DFT results

Compound & Case & Theory & Remark & Result \\
\hline
bare TiN(100) & reaction Ru(dmbd)(CO)3 → Ru(CO)3* + dmbd* (Ru(dmbd)(CO)3 = tricarbonyl(2,3-dimethylbutadiene)ruthenium), 1.16 nm² cell & RPBE//r2SCAN+rVV10 & r2SCAN+rVV10 missed its lab check on barriers; from a constrained structure, not a true saddle & activation energy from the adsorbed state 1.33 eV; transition-state energy relative to the separated reactants 1.98 eV \\
Si(100)-(2×1), with one Cl on each dimer atom & reaction Cl* + Ge2H6 → H* + GeH2(GeH3)Cl, 1.18 nm² cell & ωB97M-V//r2SCAN+rVV10 & r2SCAN+rVV10 missed its lab check on barriers & activation energy from the adsorbed state 1.52 eV; transition-state energy relative to the separated reactants 1.23 eV \\
hydroxylated α-cristobalite SiO$_2$(101) with 4.9 single silanols per nm² & reaction O-H* + GaEt3 → O-GaEt2* + C2H6 (first ligand exchange), 1.63 nm² surface cell & HSE06-D3(BJ)//r2SCAN+rVV10 & r2SCAN+rVV10 missed its lab check on barriers & activation barrier relative to the adsorbed state 0.77 eV; transition-state energy relative to the separated reactants -0.24 eV; reverse barrier from the adsorbed products 1.63 eV; overall reaction barrier, maximum energy rise from any state to a subsequent state, including product desorption 0.77 eV \\
Cu$_2$O(100) surface bearing 5.6 bridging OH groups per nm², representing the native oxide of copper & reaction O-H* + Ru(EtCp)(NC4H4) → O-Ru(EtCp)* + pyrrole (Ru(EtCp)(NC4H4) = (ethylcyclopentadienyl)(pyrrolyl)ruthenium), 1.43 nm² supercell & r2SCAN+rVV10 & this method missed its lab check on barriers; a higher saddle may lie on the way & activation energy from the adsorbed state 1.32 eV; transition-state energy relative to the separated reactants 0.15 eV \\
ruthenium (0001) with 100% of its fcc hollows filled by adsorbed H & reaction MoO2Cl2 → MoOCl2* + O*, 1.01 nm² supercell & RPBE//r2SCAN+rVV10 & r2SCAN+rVV10 missed its lab check on barriers & activation energy from the adsorbed state 1.75 eV; transition-state energy relative to the separated reactants 2.02 eV \\
B/P co-doped amorphous silica (3 B and 2 P per 14 Si, Si$_{28}$B$_6$P$_4$O$_{75}$ supercell) & reaction P-O + H2O → P-OH + H-O of one molecule with one P-O bond, one typical site, d(P–O) = 1.57 Å, ∠P–O–Si = 127°, attacked P coordination 4 O, leaving O coordination 1 P + 1 Si & rev-vdW-DF2 on r2SCAN+rVV10 geometries & barely checked against measurements; the glass is a bond-switching model; other bonds change too; probably about 0.2 eV too low, to judge by coupled cluster on molecules; the highest of 3 saddles; the H passes by way of another atom; includes the molecule's move from another atom, where it may react more easily; a higher saddle may lie on the way & reaction barrier measured from the molecule's most stable state beside the bond 1.68 eV \\
clean Si(001)-2×1 at an in-plane strain of −3.0% & reaction Ga (adatom) + Si (top layer) → Ga (top layer) + Si (adatom) (an adatom's exchange into the top layer), 2.22 nm² surface cell & HSE06-D3(BJ)//r2SCAN+rVV10 & not checked against measurements; a bare dimer is flat rather than buckled in some state; a structure isn't fully relaxed & ΔE‡ 1.24 eV; reverse barrier 0.50 eV \\
amorphous TiO$_2$ surface bearing 4.1 OH groups per nm² & reaction C4H12NOSi* + H2 → C4H13NOSi + H* at a full inhibitor layer of bis(dimethylamino)dimethylsilane (bound by SiMe2(NMe2)2 + H* → SiC4H12N* + C2H7N; 2.0 per nm²), 1.46 nm² supercell & rev-vdW-DF2//r2SCAN+rVV10 & r2SCAN+rVV10 missed its lab check on layers' densities and losses; one patch of a glass that a learned potential made & activation energy from the adsorbed state 1.73 eV; transition-state energy relative to the separated reactants 1.68 eV; reaction energy from the separated reactants to the adsorbed products 1.56 eV; net reaction energy with reactants and products at infinite separation 2.41 eV; gaseous product desorption energy 0.85 eV \\
H-passivated GaN(0001) & reaction GaCl3(g) + H* → GaCl2* + HCl(g) (exchange with a surface group; the molecule's Cl atom bonds to the surface group's H atom, and the rest of the molecule stays on the surface) at a surface Ga atom, H adatoms at 0.75 per surface atom, 1.05 nm² cell & HSE06-D3(BJ)//r2SCAN+rVV10 & not checked against measurements; a lower path may exist & activation barrier relative to the adsorbed state 1.62 eV; transition-state energy relative to the separated reactants -0.20 eV; reverse barrier from the adsorbed products 1.23 eV \\
glassy HfOF$_2$ & ligand transfer F* + Hhfac → hfac* + HF, which hands hfac to a top Hf atom (originally bonded to 6 F), 1.39 nm² surface cell & ωB97M-V//r2SCAN+rVV10 & r2SCAN+rVV10 missed its lab check on barriers; a higher saddle may lie on the way; one site of one small amorphous model; the barrier may be largely the molecule's release from another site & activation barrier relative to the adsorbed state 1.45 eV; transition-state energy relative to the separated reactants -0.36 eV; reverse barrier from the adsorbed products 0.30 eV; overall activation energy with desorption included, taken as the largest climb from any state to a later one 1.67 eV \\
β-Si$_3$N$_4$(0001) with surface group densities of 6.0 nm⁻² for NH$_2$ and 6.0 nm⁻² for NH & etch step (*N)2(*NH)SiCl + HF(g) + H2O(g) → (*N)2(*NH)SiF + HCl(g) + H2O(g) (HF replacing Cl, with H2O as the proton's relay), 1.50 nm² surface cell & RPBE//r2SCAN+rVV10 & r2SCAN+rVV10 missed its lab check on barriers & activation barrier relative to the adsorbed reactants 1.46 eV; transition-state energy relative to the separated reactants 0.87 eV; reverse barrier from the adsorbed products 1.76 eV \\
Si0.5Ge0.5(100)-(2×1), with one F on each dimer atom & etch step H(g) → H (on the site's neighbour Si), with the surface's Ge-Si parted (the first reaction of H• near the Si-Si back bond of (*GeF)(*Si)2SiF), at a site with one Si that starts bonded to Si at 2.35, Ge at 2.40, Ge at 2.40 and Ge at 2.40 Å, 1.22 nm² cell & r2SCAN+rVV10 & this method missed its lab check on barriers; another bond may react more easily; no saddle was found; one random arrangement of the alloy; semilocal DFT tends to lower or remove radicals' barriers & forward barrier from the starting geometry of the path 0.00 eV \\
bare W(110) slab & reaction Mo(PhEt)2 → C16H19Mo* + H* (by C-H scission; Mo(PhEt)2 = bis(ethylbenzene)molybdenum) at a full inhibitor layer of bis(dimethylamino)dimethylsilane (bound by SiMe2(NMe2)2 → SiC4H12N* + C2H6N*; 1.3 per nm²), less one molecule per cell,, 1.48 nm² supercell & rev-vdW-DF2//r2SCAN+rVV10 & not checked against measurements; crowded by its periodic images & activation energy from the adsorbed state 0.52 eV \\
Si$_{0.75}$Ge$_{0.25}$(001)-2×1 with Cl surface coverage, in-plane lattice constant fixed to that of Si (ε = −1.0%) & reaction SiH4(g) + Cl* → H* + SiH3Cl(g) (exchange with a surface group; the two bonds swap partners) at a surface Si atom, 2.36 nm² surface cell & ωB97M-V//r2SCAN+rVV10 & not checked against measurements; one random arrangement of the alloy & activation barrier relative to the adsorbed state 1.63 eV; transition-state energy relative to the separated reactants 1.48 eV; reverse barrier from the adsorbed products 1.61 eV \\
H-terminated Si(001)-(2×1) except at the reaction site & reaction SiHCl3(g) → SiHCl2* + Cl* (dissociative adsorption; SiHCl2 goes to the C atom and Cl to the Si atom) at the two atoms of one dimer (bare Si and bare C), 2.36 nm² surface cell & ωB97M-V//r2SCAN+rVV10 & r2SCAN+rVV10 missed its lab check on barriers & activation barrier relative to the adsorbed state 0.22 eV; transition-state energy relative to the separated reactants -0.29 eV; reverse barrier 2.53 eV; overall reaction barrier, maximum energy rise from any state to a subsequent state 0.22 eV \\
H-covered Ge(111) & reaction Si2H6(g) + H* → SiH3* + SiH4(g) (exchange with a surface group; the molecule's Si atom gives one of its own H atoms to the leaving group, and takes the surface's) at a surface Ge atom, 1.25 nm² cell & rev-vdW-DF2//r2SCAN+rVV10 & not checked against measurements; a higher saddle may lie on the way & activation barrier relative to the adsorbed state 1.61 eV; transition-state energy relative to the separated reactants 1.41 eV; reverse barrier from the adsorbed products 2.00 eV; overall reaction barrier, maximum energy rise from any state to a subsequent state, including product desorption 1.61 eV \\